Simulation summary

## pristine Re(0001), ordered monolayer of the thiol C12H26S (R-SH → RS* + ½ H2, R = dodecyl), coverage 5.08 molecules nm⁻², 1 per surface cell
r2SCAN+rVV10 on rev-vdW-DF2 geometries results
remark: not checked against measurements
reaction energy per molecule relative to the uncoated surface and gas-phase molecules (negative = favorable): -2.95 eV
bare-substrate work function: 5.17 eV

## clean rutile TiO$_2$(110) slab, ordered monolayer of the thiol C12H10S (R-SH → RS* + H*, R = biphenyl-4-yl, H* on a surface anion), coverage 3.49 molecules nm⁻², 2 per surface cell
optB88-vdW on rev-vdW-DF2 geometries results
remark: not checked against measurements; sensitive to the slab's thickness
reaction energy per molecule relative to the uncoated surface and gas-phase molecules (negative = favorable): -1.62 eV

## bare Au(111), ordered monolayer of the carboxylic acid C13H10O2 (R-COOH → RCOO* + ½ H2, R = biphenyl-4-yl), 3.92 molecules per nm², 2 per cell
r2SCAN+rVV10 on rev-vdW-DF2 geometries results
remark: not checked against measurements; without the herringbone reconstruction
reaction energy per molecule relative to the uncoated surface and gas-phase molecules (negative = favorable): -0.42 eV
bare-substrate work function: 5.30 eV

## unmodified NiAl (110) surface, ordered monolayer of the alkyne C10H18 (R-C≡CH → RCC* + ½ H2, R = octyl), coverage 3.46 molecules nm⁻², 2 per surface cell
r2SCAN+rVV10 on rev-vdW-DF2 geometries results
remark: not checked against measurements
reaction energy per molecule relative to the uncoated surface and gas-phase molecules (negative = favorable): -1.88 eV
bare-substrate work function: 4.86 eV

## pristine Al(111), ordered monolayer of the sulfonic acid C12H26O3S (R-SO3H → RSO3* + ½ H2, R = dodecyl), coverage 4.84 molecules nm⁻², 1 per surface cell
optB88-vdW on rev-vdW-DF2 geometries results
remark: not checked against measurements; a thicker slab binds a little more weakly
reaction energy per molecule relative to the uncoated surface and gas-phase molecules (negative = favorable): -3.51 eV

## bare TiN(100), ordered monolayer of the thiol C7H8S (R-SH → RS* + ½ H2, R = benzyl), 4.48 molecules per nm², 2 per cell
BEEF-vdW on rev-vdW-DF2 geometries results
remark: not checked against measurements
reaction energy per molecule relative to the uncoated surface and gas-phase molecules (negative = favorable): -1.12 eV
bare-substrate work function: 3.14 eV

## pristine Rh(111), ordered monolayer of the carboxylic acid C12H24O2 (R-COOH → RCOO* + ½ H2, R = undecyl), coverage 4.02 molecules nm⁻², 1 per surface cell
r2SCAN+rVV10 on rev-vdW-DF2 geometries results
remark: not checked against measurements
reaction energy per molecule relative to the uncoated surface and gas-phase molecules (negative = favorable): -1.90 eV
bare-substrate work function: 5.24 eV

## unmodified AlN (10-10) surface, ordered monolayer of the carboxylic acid C12H24O2 (R-COOH → RCOO* + H*, R = undecyl, H* on a surface anion), coverage 2.59 molecules nm⁻², 2 per surface cell
BEEF-vdW on rev-vdW-DF2 geometries results
remark: not checked against measurements
reaction energy per molecule relative to the uncoated surface and gas-phase molecules (negative = favorable): -5.03 eV

## bare tetragonal SrTiO3(001), SrO-ended, ordered monolayer of the thiol C4H10S (R-SH → RS* + H*, R = butyl, H* on a surface anion), coverage 3.3 molecules nm⁻², 1 per surface cell
BEEF-vdW on rev-vdW-DF2 geometries results
remark: not checked against measurements
reaction energy per molecule relative to the uncoated surface and gas-phase molecules (negative = favorable): -1.37 eV

## pristine Ta(110), ordered monolayer of the carboxylic acid C12H25NO2 (R-COOH → RCOO* + ½ H2, R = 11-aminoundecyl), coverage 3.72 molecules nm⁻², 2 per surface cell
optB88-vdW on rev-vdW-DF2 geometries results
remark: not checked against measurements; a carboxylate has bent over, and binds through its carbon too
reaction energy per molecule relative to the uncoated surface and gas-phase molecules (negative = favorable): -4.85 eV

## bare hexagonal La2O3(0001), ordered monolayer of the alcohol C10H5F17O (R-OH → RO* + H*, R = 1H,1H,2H,2H-perfluorodecyl, H* on a surface anion), 3.74 molecules per nm², 2 per cell
optB88-vdW on rev-vdW-DF2 geometries results
remark: not checked against measurements; includes a rearrangement of the surface
reaction energy per molecule relative to the uncoated surface and gas-phase molecules (negative = favorable): -2.43 eV

## pristine Ti(0001), ordered monolayer of the amine C12H27N (R-NH2 → RNH2*, R = dodecyl), coverage 3.85 molecules nm⁻², 2 per surface cell
rev-vdW-DF2 results
remark: not checked against measurements; r2SCAN+rVV10's magnetism here may be an artefact; without spin, though the layer may be magnetic
reaction energy per molecule relative to the uncoated surface and gas-phase molecules (negative = favorable): -2.07 eV
grafting energy per unit area from the vapour onto the ungrafted surface (negative = favourable): -8.0 eV/nm²

## unmodified GaN (10-10) surface, ordered monolayer of the phosphonic acid C6H6F9O3P (R-PO(OH)2 → RPO3H* + H*, R = 1H,1H,2H,2H-perfluorohexyl, H* on a surface anion), coverage 2.03 molecules nm⁻², 1 per surface cell
r2SCAN+rVV10 on rev-vdW-DF2 geometries results
remark: not checked against measurements; protons moved, so the layer isn't quite the equation's product
reaction energy per molecule relative to the uncoated surface and gas-phase molecules (negative = favorable): -6.10 eV

## clean rutile SnO$_2$(110) slab, ordered monolayer of the sulfonic acid C18H38O3S (R-SO3H → RSO3* + H*, R = octadecyl, H* on a surface anion), coverage 4.66 molecules nm⁻², 2 per surface cell
rev-vdW-DF2 results
remark: not checked against measurements; sensitive to the slab's thickness; not every molecule is bonded to the surface
reaction energy per molecule relative to the uncoated surface and gas-phase molecules (negative = favorable): -3.54 eV
grafting energy per unit area from the vapour onto the ungrafted surface (negative = favourable): -16.5 eV/nm²

## pristine Pt(111), ordered monolayer of the phosphonic acid C6H7O3P (R-PO(OH)2 → RPO3* + H2, R = phenyl), coverage 3.75 molecules nm⁻², 1 per surface cell
r2SCAN+rVV10 on rev-vdW-DF2 geometries results
remark: not checked against measurements
reaction energy per molecule relative to the uncoated surface and gas-phase molecules (negative = favorable): -0.35 eV
bare-substrate work function: 5.85 eV

## bare Mo(110), ordered monolayer of the alcohol C4H10O (R-OH → RO* + ½ H2, R = butyl), 4.09 molecules per nm², 2 per cell
BEEF-vdW on rev-vdW-DF2 geometries results
remark: not checked against measurements
reaction energy per molecule relative to the uncoated surface and gas-phase molecules (negative = favorable): -1.61 eV
bare-substrate work function: 4.80 eV

## pristine W(110), ordered monolayer of the carboxylic acid C12H22O2 (R-COOH → RCOO* + ½ H2, R = undec-10-enyl), coverage 4.72 molecules nm⁻², 1 per surface cell
BEEF-vdW on rev-vdW-DF2 geometries results
remark: not checked against measurements; a carboxylate has bent over, and binds through its carbon too
reaction energy per molecule relative to the uncoated surface and gas-phase molecules (negative = favorable): -2.26 eV

## clean wz-ZnO(10-10) surface, ordered monolayer of the phosphonic acid C11H25O4P (R-PO(OH)2 → RPO3H* + H*, R = 11-hydroxyundecyl, H* on a surface anion), coverage 3.98 molecules nm⁻², 2 per surface cell
rev-vdW-DF2 results
remark: not checked against measurements; a proton has passed between the heads, so the equation gives their average form
reaction energy per molecule relative to the uncoated surface and gas-phase molecules (negative = favorable): -3.79 eV
grafting energy per unit area from the vapour onto the ungrafted surface (negative = favourable): -15.1 eV/nm²

## clean θ-TaN(0001) (Ta-terminated), ordered monolayer of the phosphonic acid C6H7O3P (R-PO(OH)2 → RPO3H* + ½ H2, R = phenyl), coverage 4.48 molecules nm⁻², 2 per surface cell
BEEF-vdW on rev-vdW-DF2 geometries results
remark: not checked against measurements; the uncoated surface has a lower, rebuilt form; a packing with broken molecules is lower, so the layer may not last
reaction energy per molecule relative to the uncoated surface and gas-phase molecules (negative = favorable): -2.96 eV

## bare CoSi2(111), ending in a Si-Co-Si trilayer, ordered monolayer of the amine C4H11N (R-NH2 → RNH2*, R = butyl), 4.1 molecules per nm², 2 per cell
BEEF-vdW on rev-vdW-DF2 geometries results
remark: not checked against measurements; not every molecule is bonded to the surface
reaction energy per molecule relative to the uncoated surface and gas-phase molecules (negative = favorable): -0.81 eV

## unmodified RuO$_2$ (110) surface, ordered monolayer of the carboxylic acid C13H26O2 (R-COOH → RCOO* + H*, R = dodecyl, H* on a surface anion), coverage 2.55 molecules nm⁻², 1 per surface cell
rev-vdW-DF2 results
remark: not checked against measurements; r2SCAN+rVV10's magnetism here may be an artefact; without spin, though the layer may be magnetic
reaction energy per molecule relative to the uncoated surface and gas-phase molecules (negative = favorable): -3.59 eV
grafting energy per unit area from the vapour onto the ungrafted surface (negative = favourable): -9.1 eV/nm²

## bare WC(0001), ending in W, ordered monolayer of the carboxylic acid C11H5F17O2 (R-COOH → RCOO* + ½ H2, R = 1H,1H,2H,2H-perfluorodecyl), 2.73 molecules per nm², 1 per cell
rev-vdW-DF2 results
remark: not checked against measurements; a carboxylate has bent over, and binds through its carbon too
reaction energy per molecule relative to the uncoated surface and gas-phase molecules (negative = favorable): -2.47 eV
grafting energy per unit area from the vapour onto the ungrafted surface (negative = favourable): -6.7 eV/nm²

## clean β-Ga$_2$O$_3$ (010) surface, ordered monolayer of the sulfonic acid C12H26O3S (R-SO3H → RSO3* + H*, R = dodecyl, H* on a surface anion), coverage 1.46 molecules nm⁻², 1 per surface cell
BEEF-vdW on rev-vdW-DF2 geometries results
remark: not checked against measurements; the uncoated surface has a lower, rebuilt form
reaction energy per molecule relative to the uncoated surface and gas-phase molecules (negative = favorable): -3.73 eV

## hydroxylated m-HfO$_2$(001), 7.6 bridging OH groups per nm², ordered monolayer of the silanetriol C12H28O3Si (O-H* + R-Si(OH)3 → O-Si(OH)2R* + H2O, R = dodecyl), coverage 3.79 molecules nm⁻², 1 per surface cell
optB88-vdW on rev-vdW-DF2 geometries results
remark: not checked against measurements; the silanes aren't cross-linked
reaction energy per molecule relative to the uncoated surface and gas-phase molecules (negative = favorable): -2.52 eV

## fully OH-capped 4H-SiC(0001) surface, one OH per topmost Si, ordered monolayer of the silanetriol C11H27NO3Si (O-H* + R-Si(OH)3 → O-Si(OH)2R* + H2O, R = 11-aminoundecyl), coverage 4.07 molecules nm⁻², 1 per surface cell
BEEF-vdW on rev-vdW-DF2 geometries results
remark: not checked against measurements; on the hexagonally stacked one of this polytype's two terraces; the silanes aren't cross-linked
reaction energy per molecule relative to the uncoated surface and gas-phase molecules (negative = favorable): -0.75 eV

## pristine Pd(111), ordered monolayer of the thiol C4H10S (R-SH → RS* + ½ H2, R = butyl), coverage 4.36 molecules nm⁻², 2 per surface cell
optB88-vdW on rev-vdW-DF2 geometries results
remark: not checked against measurements; r2SCAN+rVV10's magnetism here may be an artefact
reaction energy per molecule relative to the uncoated surface and gas-phase molecules (negative = favorable): -1.88 eV

## unmodified ZrN (100) surface, ordered monolayer of the carboxylic acid C5H10O2 (R-COOH → RCOO* + ½ H2, R = butyl), coverage 3.82 molecules nm⁻², 2 per surface cell
BEEF-vdW on rev-vdW-DF2 geometries results
remark: not checked against measurements
reaction energy per molecule relative to the uncoated surface and gas-phase molecules (negative = favorable): -3.02 eV
bare-substrate work function: 2.70 eV

## bare TiC(100), ordered monolayer of the phosphonic acid C4H11O3P (R-PO(OH)2 → RPO3H* + ½ H2, R = butyl), 4.29 molecules per nm², 2 per cell
optB88-vdW on rev-vdW-DF2 geometries results
remark: not checked against measurements
reaction energy per molecule relative to the uncoated surface and gas-phase molecules (negative = favorable): -2.36 eV

## pristine Co(0001), ordered monolayer of the alkyne C8H6 (R-C≡CH → RCC* + ½ H2, R = phenyl), coverage 3.81 molecules nm⁻², 2 per surface cell
BEEF-vdW on rev-vdW-DF2 geometries results
remark: not checked against measurements
reaction energy per molecule relative to the uncoated surface and gas-phase molecules (negative = favorable): -1.60 eV
bare-substrate work function: 5.14 eV

## pristine Nb(110), ordered monolayer of the thiol C18H38S (R-SH → RS* + ½ H2, R = octadecyl), coverage 3.72 molecules nm⁻², 2 per surface cell
r2SCAN+rVV10 on rev-vdW-DF2 geometries results
remark: not checked against measurements
reaction energy per molecule relative to the uncoated surface and gas-phase molecules (negative = favorable): -4.40 eV
bare-substrate work function: 4.68 eV

## pristine Ir(111), ordered monolayer of the amine C6H7N (R-NH2 → RNH2*, R = phenyl), coverage 5.24 molecules nm⁻², 2 per surface cell
optB88-vdW on rev-vdW-DF2 geometries results
remark: not checked against measurements; a thicker slab probably binds a little more strongly; not every molecule is bonded to the surface
reaction energy per molecule relative to the uncoated surface and gas-phase molecules (negative = favorable): -1.14 eV

## clean monoclinic WO$_3$(001), ordered monolayer of the phosphonic acid C6H2F5O3P (R-PO(OH)2 → RPO3H* + H*, R = pentafluorophenyl, H* on a surface anion), coverage 1.84 molecules nm⁻², 1 per surface cell
r2SCAN+rVV10 on rev-vdW-DF2 geometries results
remark: not checked against measurements; protons moved, so the layer isn't quite the equation's product
reaction energy per molecule relative to the uncoated surface and gas-phase molecules (negative = favorable): -2.32 eV